Calculated properties

1. pre-reactive complex for gas-phase ligand exchange between AlH(CH₃)₂ and SiCl(CH₃)₃ to form AlH(CH₃)Cl and Si(CH₃)₄, spin multiplicity 1: ωB97X-D3(BJ) Si-C bond distance (bond that forms during the reaction) 4.46 Å, Mayer bond order for the silicon–carbon bond established in the course of the reaction 0.00
2. IrSi (#62), tin diffusing by the vacancy mechanism, Si-substitutional, in a pair with V_Si, axes chosen so that c > a > b, rich limits at Δμi = 0 or zero vacancy formation energy, whichever is reached first, without other compounds: r²SCAN (remark: this method missed its lab check; an upper bound; diffusion in real samples may be far faster) activation energy of diffusion with equilibrium vacancies, Ir-rich 3.15 eV, activation energy of diffusion with equilibrium vacancies, Si-rich 4.61 eV
3. ordered Hf₀.₅Zr₀.₅O₂ (#7), hafnium-site tantalum (TaHf), polar orthorhombic phase, Hf and Zr in alternate (001) planes, charge -1, spin 1, about C1 symmetry, nucleus: Zr with 7 O at 2.05 to 2.33 Å, 3.36 Å from the atom with the most spin: PBEsol on HSE06 geometries (remark: not checked against measurements) e²qQ/h (⁹¹Zr) 18.2 MHz
4. monoclinic HfO₂ (#14), tungsten–vacancy defect pair (WHf–VO), charge +2, spin 1, on the O site with 3 Hf at a mean 2.08 Å, about C1 symmetry, nucleus: O with 1 W at 1.93 Å and 2 Hf at 2.12 to 2.22 Å, 1.93 Å from the atom with the most spin: r2SCAN on HSE06 geometries (remark: in a test radical the isotropic part was over 25% off the all-electron value) Fermi contact hyperfine coupling a_iso of ¹⁷O -1.14 MHz, ¹⁷O anisotropic HFCC A_aniso (A∥ = A_iso + 2A_aniso) -3.62 MHz
5. aqueous HCl-assisted H₂O₂ oxidation of the Ge-H bond of Ge(GeH₃)₃-H, a cluster model for germanium, +3 explicit H2O, [preassociated etchant] = 1 M, one-step oxidation: ωB97M-V/SMD//B3LYP-D4 (remark: this method missed its lab check; the change with temperature is unreliable; ωB97M-V's barriers for Ge and SiGe are far above those from measured etch rates) effective activation Gibbs energy at 80 °C (maximum rise above the lowest preceding minimum, reactants included) 132.9 kJ/mol, log10 of the Eyring rate constant per bond (s⁻¹) at 80 °C and 1 M preassociated etchant -6.8
6. alpha-quartz O₂Si, sulfur–hydrogen defect pair (S(O)–Hᵢ), M_tot = 1 μ_B at q = 0, M_tot = 0 μ_B at q = -1, metastable state at q = 0: r²SCAN (remark: one charge is never the lowest (negative U); such values missed their lab check) lattice relaxation energy in charge state 0, starting from the relaxed structure of charge state -1 1.34 eV, Huang-Rhys parameter for charge state 0, from the relaxed geometry of charge state -1 47, accepting-mode phonon energy ħΩ for charge state 0, along the 0/-1 configuration coordinate 23 meV, lattice relaxation energy in charge state -1, starting from the relaxed structure of charge state 0 1.29 eV, Huang-Rhys parameter for charge state -1, from the relaxed geometry of charge state 0 47, accepting-mode phonon energy ħΩ for charge state -1, along the 0/-1 configuration coordinate 21 meV
7. β-N₄Si₃ (#176), silicon-site niobium (NbSi), charge -1, spin 1, about Cs symmetry, nucleus: Nb with 5 N at 1.96 to 2.60 Å, part of the defect and with the most spin: r2SCAN on HSE06 geometries (remark: transition-metal guests' couplings missed their lab check; much of the isotropic part may be the PAW potential's error; the PAW potential put a test molecule's isotropic part far off; the orbital term is left out, and may be large; in a test radical the isotropic part was over 25% off the all-electron value) isotropic HFCC of niobium-93 -222 MHz
8. a-InZnO (In:Zn = 1:5), Zn atom (bonded to 4 O; 3.48 Å from the defect) at an O vacancy (charge 0; the missing O was bonded to 4 Zn; nearest metals Zn at 1.6 Å, Zn at 1.7 Å, Zn at 1.8 Å, Zn at 2.5 Å and In at 3.0 Å): r²SCAN (remark: not checked against measurements; a learned potential made the glass; it may ionize in a larger cell; with the core hole its sign may differ) Zn 1s BE shift (initial state only) vs. mean Zn BE of the defect-free film 0.09 eV, initial-state Zn 1s core-level shift (CLS) from the same atom's binding energy in the pristine structure -0.04 eV
9. (CH3)2NNH2 adsorbed on Ru(0001) precovered with 1.9 chd per nm², 1.59 nm² cell, chd: 1,3-cyclohexadiene: rev-vdW-DF2 sum of net atomic Bader charges over the adsorbate 0.13 e, ΔWF on adsorption -0.38 eV, maximum harmonic vibrational wavenumber of the adsorbate 3319 cm⁻¹
10. gas-phase protolysis Ru(Me-amd)2(CO)2 + N2H4 → Ru(Me-amd)(NH2NH)(CO)2 + HMe-amd, HMe-amd: N,N'-dimethylacetamidine, Me-amd: N,N'-dimethylacetamidinate: transition-state theory with Eckart tunneling on ωB97M-V//ωB97X-D3(BJ) (remark: this method missed its lab check on rates; overstated, as the saddle lies below the reactants) log10 of the per-collision reaction probability at 100 °C in the high-pressure limit -7.1, log10 of the per-collision reaction probability at 200 °C in the high-pressure limit -5.3, log10 of the per-collision reaction probability at 300 °C in the high-pressure limit -4.8, log10 of the per-collision reaction probability at 400 °C in the high-pressure limit -4.9
11. cleavage of the Si–N bond in the silicon nitride model cluster Si(NH₂)F₂-N(SiH₃)₂ by aqueous HF₂⁻ in the presence of NH₄⁺, extra explicit H2O: 3, etchant: 1 mol/L, preassociated, mechanism: associative: r2SCAN-D4/SMD//B3LYP-D4 (remark: this method missed its lab check) ΔG(separated reactants → reactant complex) at 25 °C 28.0 kJ/mol, Gibbs free energy at 25 °C of adduct intermediate Int1 referenced to the infinitely separated reactants -6.3 kJ/mol, G(TS2) − G(separated reactants) for H transfer at 25 °C -12.1 kJ/mol, Gibbs free energy of the second intermediate (adduct) relative to the separated reactants at 25 °C -32.9 kJ/mol, ΔG‡ for Si-F bond formation via TS3 measured from the separated reactants at 25 °C -21.3 kJ/mol, free energy of adduct intermediate IM3 with respect to the isolated reactants at 25 °C -77.4 kJ/mol
12. amorphous Si₄₄O₆₆ (SiOₓ, x = 1.5), one He atom: rev-vdW-DF2 on r2SCAN+rVV10 geometries (remark: not checked against measurements; the glass is a bond-switching model) incorporation energy at the lowest-energy site (relative to the isolated gas species, negative if bound, median of 5 supercells) -0.05 eV
13. AlCTi₂ (#194), MAX-phase structure under uniaxial tensile stress along [10-10], lateral and shear stresses relaxed to zero: GGA-PBEsol (remark: past the first instability in r2SCAN) true stress σ at a tensile strain of 15% 28.8 GPa, true stress σ at a tensile strain of 17.5% 30.1 GPa, true stress σ at a tensile strain of 20% 30.6 GPa, true stress σ at a tensile strain of 22.5% 30.3 GPa, true stress σ at a tensile strain of 25% 28.9 GPa
14. the gas-phase protolysis Ga(NH2)F2 + NH3 → Ga(NH2)2F + HF: ωB97X-D3(BJ) R_Ga–F (reacting bond in reactant 1) 1.74 Å, MBO(Ga–F) for the reacting bond in the first reactant 1.01, Hirshfeld partial charge on the Ga atom of the first reactant 0.72 e, d(H–N) of the reacting bond in the second reactant 1.01 Å, MBO(H–N) for the reacting bond in the second reactant 1.00
15. zero-bias junction of w-Ga₀.₆₇Sc₀.₃₃N(0001) with Al-terminated IrAl(001) on both sides, IrAl of CsCl structure type constrained to the film's in-plane cell, ordered alloy 8 cationic layers thick with minority cations along zigzag chains, one domain, sharp interfaces: LDA on r2SCAN+rVV10 geometries (remark: the same calculation in HSE06 missed its lab check) EC − EF at the interface that the polarisation points away from 0.48 eV, electron SBH at the interface on the head side of the polarization vector 1.62 eV, hole Schottky barrier height with polarization pointing away from the interface 2.62 eV, depth of the valence-band maximum below the electrode Fermi level (P toward the interface) 1.48 eV
16. Hf at the Σ5 (001) twist grain boundary in fcc Rh, one solute atom per 0.72 nm²: r²SCAN (remark: only its sign was checked against measurements) Rice-Wang change in work of separation per solute atom, solute left in its as-cleaved position (negative if embrittling) 0.34 eV, work of separation with solute minus that without, per area (solute not moved to another surface site after cleavage) 0.08 J/m^2